Computed values

- rhombohedral ordered Ba0.8Sr0.2Te [R-3m, rhombohedral], at T = 600 K: r²SCAN+rVV10 lattice thermal conductivity (a) 2.8 W/(m K), lattice thermal conductivity (b) 2.8 W/(m K), lattice thermal conductivity (c) 2.7 W/(m K)
- cubic MgMo2O4 [Fd-3m, cubic]: HSE06 electronic permittivity 4.92, refractive index 2.22, birefringence 0.000, reflectance below the gap 0.143, electronic polarisability 11.4 Å³ per formula unit
- orthorhombic Ca5N5V [Pbcm, orthorhombic], at T = 600 K: r2SCAN frequency below which heat is carried in 100 nm grains (50%) 84 cm-1, frequency below which heat is carried in 100 nm grains (90%) 287 cm-1
- tetragonal GeHf2O8Zr [I-42m, tetragonal]: r2SCAN strongest infrared line 566 cm-1, strongest infrared line's intensity 3789 km/mol, total infrared intensity 11868 km/mol, highest polar longitudinal frequency 795 cm-1
- monoclinic AgS3SrY [P2_1/m, monoclinic]: r2SCAN strongest infrared line 178 cm-1, strongest infrared line's intensity 625 km/mol, total infrared intensity 2280 km/mol, highest polar longitudinal frequency 308 cm-1
- orthorhombic CuRb2S4V [Fddd, orthorhombic], at T = 300 K: r²SCAN+rVV10 frequency below which heat is carried in 100 nm grains (50%) 47 cm-1, frequency below which heat is carried in 100 nm grains (90%) 153 cm-1
- rhombohedral NiO6Sr4 [R-3c, rhombohedral]: r²SCAN+U rms displacement along one axis at 0 K (Sr) 0.039 Å, rms displacement along one axis at 0 K (Ni) 0.034 Å, rms displacement along one axis at 0 K (O) 0.057 Å
- orthorhombic SSe2Y2 [Cmcm, orthorhombic], p-type carriers: HSE06 + spin-orbit coupling highest power factor over relaxation time (300 K) 3.5 ×10¹⁰ W/(m K² s), highest power factor over relaxation time (600 K) 9.7 ×10¹⁰ W/(m K² s), highest power factor over relaxation time (900 K) 18 ×10¹⁰ W/(m K² s)
- monoclinic Cu4MnS7Si2 [C2, monoclinic]: r²SCAN and PBEsol+U electronic permittivity 8.14, ionic permittivity 2.01, refractive index 2.85, birefringence 0.075, reflectance below the gap 0.231, electronic polarisability 42.2 Å³ per formula unit
- tetragonal DyNbO4 (dysprosium niobate) [I4_1/a, tetragonal]: HSE06 electronic permittivity 4.19, refractive index 2.05, birefringence 0.058, reflectance below the gap 0.118, electronic polarisability 9.09 Å³ per formula unit
- monoclinic Fe2MoO4 (molybdenum ferrite) [C2/m, monoclinic]: r²SCAN+U rms displacement at 298 K (O, a) 0.078 Å, rms displacement at 298 K (O, b) 0.078 Å, rms displacement at 298 K (O, c) 0.076 Å
- fluorite-type cobalt disilicide [Fm-3m, cubic]: r2SCAN highest mode slope 3.4 cm-1/GPa, highest mode Gruneisen parameter 1.94, least Gruneisen parameter of modes from 50 cm-1 1.94, bulk modulus 197 GPa; vs lab value: CoSi2 (Fm-3m): bulk modulus = 158 GPa (298 K, 660 Å film on Si(100), from fitted C11 and C12, Brillouin scattering)
- rhombohedral B2S4Sr [R-3, rhombohedral], electrons as charge carriers: HSE06 + spin-orbit coupling highest power factor over relaxation time (300 K) 17 ×10¹⁰ W/(m K² s), highest power factor over relaxation time (600 K) 25 ×10¹⁰ W/(m K² s), highest power factor over relaxation time (900 K) 27 ×10¹⁰ W/(m K² s)
- xenotime YPO4 [I41/amd]: r2SCAN highest polar longitudinal frequency 1184 cm-1
- orthorhombic As2Ba2Mg [Cmc2_1, orthorhombic], electrons as charge carriers: HSE06 + spin-orbit coupling Seebeck coefficient at 900 K (doping 1e+18 per cm³) -573 μV/K, Seebeck coefficient at 900 K (doping 1e+19 per cm³) -377 μV/K, Seebeck coefficient at 900 K (doping 1e+20 per cm³) -195 μV/K, Seebeck coefficient at 900 K (doping 1e+21 per cm³) -85 μV/K
- tetragonal O12PtSr4Ti3 [P4/m, tetragonal], electrons as charge carriers: r²SCAN + spin-orbit coupling highest power factor over relaxation time (300 K) 7.5 ×10¹⁰ W/(m K² s), highest power factor over relaxation time (600 K) 24 ×10¹⁰ W/(m K² s), highest power factor over relaxation time (900 K) 44 ×10¹⁰ W/(m K² s)
- B1 calcium sulfide, p-type carriers: HSE06 + spin-orbit coupling Seebeck coefficient at 600 K (doping 1e+18 per cm³) 633 μV/K, Seebeck coefficient at 600 K (doping 1e+19 per cm³) 436 μV/K, Seebeck coefficient at 600 K (doping 1e+20 per cm³) 248 μV/K, Seebeck coefficient at 600 K (doping 1e+21 per cm³) 101 μV/K
- triclinic In4O12Sn3 [P1, triclinic]: r2SCAN (remark: signs depend on the cell's orientation) piezoelectric strain coefficient (d21) 0.4 pC/N, piezoelectric strain coefficient (d22) -0.4 pC/N, piezoelectric strain coefficient (d23) 0.3 pC/N, piezoelectric strain coefficient (d24) 1.0 pC/N, piezoelectric strain coefficient (d25) 0.0 pC/N, piezoelectric strain coefficient (d26) 0.6 pC/N
- hexagonal InPdTm [P-62m, hexagonal]: r2SCAN plasma energy 4.0 eV, root mean square Fermi speed 0.41 ×10⁶ m/s, coupling weighted logarithmic mean phonon energy 9.3 meV, coupling weighted root mean square phonon energy 11 meV, lambda times mean square phonon energy 77 meV², phonon energy below which half of lambda lies 9.9 meV
- tetragonal Ag2CuPTe4 [I-4, tetragonal], p-type carriers: r²SCAN + spin-orbit coupling (remark: The undoped crystal's own electrons and holes change the coefficient by 10 μV/K or more up to 10¹⁹ per cm³ at 300 K, up to 10²⁰ at 600 K and up to 10²⁰ at 900 K, and the second set's often at heavier doping and lower temperature too. Those values hang on the overlap, and on giving electrons and holes the same relaxation time. r2SCAN can close a real gap. HSE06 gives these bands a gap of 0.37 eV) Seebeck coefficient at 900 K (doping 1e+18 per cm³) 30 μV/K, Seebeck coefficient at 900 K (doping 1e+19 per cm³) 38 μV/K, Seebeck coefficient at 900 K (doping 1e+20 per cm³) 103 μV/K, Seebeck coefficient at 900 K (doping 1e+21 per cm³) 102 μV/K
- cubic O8Pd6Sc [Fm-3m, cubic]: r2SCAN highest phonon energy 80 meV
- tetragonal TlInSe2 [I4/mcm]: r²SCAN+rVV10 nearest neighbours (In–Se) 2.62 Å, nearest neighbours (Tl–Tl) 3.43 Å
- tetragonal O6RuSbSn [P4_2nm, tetragonal]: r2SCAN mean phonon frequency (Sn) 211 cm-1, mean phonon frequency (Ru) 258 cm-1, mean phonon frequency (Sb) 233 cm-1, mean phonon frequency (O) 471 cm-1
- wurtzite GeSi [P63mc]: r2SCAN highest polar longitudinal frequency 412 cm-1